O-vacancy complex with 2 N in place of 2 neighboring O, near the interface between amorphous SiO2 and the amorphous InGaZnO4 beneath it, z = 6.4 Å into amorphous InGaZnO4, with z = 0 at interface 1
functional: TASK
remark: one site in one model; the defect moves or rebonds away from this site; an unsure charge correction; the same calculation in HSE06 missed its lab check
ε(+6/+5) − E_VBM, a-InGaZnO4: 1.41 eV